PBE predicts that the In2GaAl2P5 (11-20) surface in R3m (film thickness 8.0 Å) has a theoretical smallest direct gap of 1.675 eV.

PBE predicts that Fe2CoPt2Ni3 in C2/m has a formation energy of -0.12 eV per atom.

r2SCAN+rVV10 predicts that Cr substituting for Mo in WMoPt2 in Pmm2 (1 in 8) has a density of states within about 0.4 eV of the Fermi level of 0.603 states/eV per atom.

PBEsol gives YSc in P-6m2 a formation energy of 0.05 eV per atom.

PBE predicts that the cubic BaCl2 (110) surface (film thickness 7.7 Å) has a theoretical smallest direct gap of 4.525 eV.

SevenNet-0 (machine-learned potential) predicts that HgMnO3 in Pm-3m has a volume of 11.3 Å³ per atom.

PBE+D4 gives natrite (Na2CO3) a formation energy of -1.76 eV per atom. Experiment gives it a formation enthalpy of -1131 kJ/mol (298 K).

SevenNet-l3i5+D3(BJ) (machine-learned potential) gives MgZnSSe in P3m1 a volume of 22.6 Å³ per atom.

PBE gives Te substituting for Br in CuBrI in P-4m2 (1 in 8) a density of states within about 0.4 eV of the Fermi level of 0.911 states/eV per atom.

PBE gives a neutral oxygen vacancy defect (Vac_O) (next to 2 Ti) in Sr2TiNbO6 in P4/mmm (30-atom supercell, referenced to the pure elements) (remark: doubtful: it includes the strain energy of another functional's geometry) a formation energy of 5.93 eV.

LDA predicts that the CsSbF6 (11-20) surface in R-3 (film thickness 11.3 Å) has a surface energy of 0.15 J/m².

PBE gives a chlorine-for-oxygen substitution (Cl_O) (next to 3 Mg and 3 Zn) in Mg2ZnO3 in P-3m1 (1 in every 12 substituted) (remark: doubtful) a net spin moment of the cell of 0.091 μB and a largest spin moment on one atom of 0.011 μB.

PBE predicts that Mn4Sb3As in P-6m2 has a formation energy of -0.06 eV per atom.

rev-vdW-DF2 predicts that CuSnO2 in P4mm has a lattice constant a of 3.850 Å, a lattice constant c of 4.188 Å, a density of 5.733 g/cm³, a mean distance to the nearest neighbour of 2.032 Å and a mean spacing of the layers of 4.188 Å.

MACE-MPA-0 (machine-learned potential) gives the LiInAsCl (11-20) surface in R3m (film thickness 6.3 Å) a surface energy of 0.43 J/m².

PBEsol gives the (110) surface of TiTaRuCo in P4mm (4.3 Å film) a mean distance to the nearest neighbour of 2.435 Å, a distance between the film's outermost nuclei of 2.185 Å and a shortest distance between two atoms of 2.397 Å.